## H_O in a-InWO (In:W = 5:1), mean across sites
DD-PBE0 + transition-state theory with r2SCAN prefactors results
remark: a learned potential made the glass; not checked against measurements; in r2SCAN it would probably ionise first at some sites
log10 of the lowest-barrier hop's rate per second (charge +1, H moves among the metals, at 100 °C): -3.6
log10 of the lowest-barrier hop's rate per second (charge +1, H moves among the metals, at 250 °C): 1.3
log10 of the lowest-barrier hop's rate per second (charge +1, H moves among the metals, at 400 °C): 4.0

## interstitial Cl in amorphous In-Zn oxide (In:Zn = 1:5), mean over sites
HISS + transition-state theory with r2SCAN prefactors results
remark: a learned potential made the glass; not checked against measurements; a lower hop is often missed; one hop doesn't show how mobile it is
log10 of the lowest-barrier hop's rate per second (charge -1, Cl moves to another place, at 100 °C): -6.5
log10 of the lowest-barrier hop's rate per second (charge -1, Cl moves to another place, at 250 °C): -0.7
log10 of the lowest-barrier hop's rate per second (charge -1, Cl moves to another place, at 400 °C): 2.5

## amorphous In2O3 containing an Cl_i defect, mean across sites
r2SCAN + transition-state theory results
remark: a learned potential made the glass; not checked against measurements; a lower hop is often missed; one hop doesn't show how mobile it is
log10 of the lowest-barrier hop's rate per second (charge -1, Cl moves to another place, at 100 °C): -10.2
log10 of the lowest-barrier hop's rate per second (charge -1, Cl moves to another place, at 250 °C): -3.5
log10 of the lowest-barrier hop's rate per second (charge -1, Cl moves to another place, at 400 °C): 0.1

## interstitial H in amorphous In-Sn oxide (In:Sn = 1:1), mean over sites
r2SCAN + transition-state theory results
remark: a learned potential made the glass; not checked against measurements
log10 of the lowest-barrier hop's rate per second (charge +1, the proton moves to another O, at 100 °C): 3.9
log10 of the lowest-barrier hop's rate per second (charge +1, the proton moves to another O, at 250 °C): 6.5
log10 of the lowest-barrier hop's rate per second (charge +1, the proton moves to another O, at 400 °C): 8.0

## oxygen vacancy in amorphous mixed Ga–Zn oxide, metal ratio Ga:Zn = 1:1, mean across sites
HISS + transition-state theory with r2SCAN prefactors results
remark: a learned potential made the glass; not checked against measurements; leaves out hops that are too fast for the theory, which lowers the mean
log10 of the lowest-barrier hop's rate per second (charge +2, the vacancy moves, at 250 °C): 4.5
log10 of the lowest-barrier hop's rate per second (charge +2, the vacancy moves, at 400 °C): 6.3

## H2_i molecule in a-In-Ga-Zn-O at an In:Ga:Zn atomic ratio of 4:2:3, mean over near-void sites
r2SCAN + transition-state theory results
remark: a learned potential made the glass; not checked against measurements
log10 of the lowest-barrier hop's rate per second (charge 0, H2 moves to another place, at 100 °C): -5.7
log10 of the lowest-barrier hop's rate per second (charge 0, H2 moves to another place, at 250 °C): -0.5
log10 of the lowest-barrier hop's rate per second (charge 0, H2 moves to another place, at 400 °C): 2.4

## O_i in a melt-quenched a-InGaZnO4 model, dT/dt = -270 K/ps during the quench, mean across sites
HSE06 + transition-state theory with r2SCAN prefactors results
remark: a learned potential made the glass; not checked against measurements; it may sooner change its charge at some sites; a lower hop is often missed
log10 of the lowest-barrier hop's rate per second (charge -2, the spare oxide ion moves on, at 100 °C): 2.0
log10 of the lowest-barrier hop's rate per second (charge -2, the spare oxide ion moves on, at 250 °C): 5.1
log10 of the lowest-barrier hop's rate per second (charge -2, the spare oxide ion moves on, at 400 °C): 6.8

## H at an interstitial site in amorphous In-Ga-Zn oxide (In:Ga:Zn = 2:1:2 at. ratio), mean across sites
HSE06 + transition-state theory with r2SCAN prefactors results
remark: a learned potential made the glass; not checked against measurements; leaves out hops that are too fast for the theory, which lowers the mean
log10 of the lowest-barrier hop's rate per second (charge +1, the proton moves to another O, at 400 °C): 7.8

## doubly H-occupied O vacancy in amorphous indium gallium oxide (In/Ga = 1/1), mean across sites
DD-PBE0 + transition-state theory with r2SCAN prefactors results
remark: a learned potential made the glass; not checked against measurements
log10 of the lowest-barrier hop's rate per second (charge 0, from two H on metals to one H on metal and a hydroxyl, at 100 °C): -3.6
log10 of the lowest-barrier hop's rate per second (charge 0, from two H on metals to one H on metal and a hydroxyl, at 250 °C): 1.2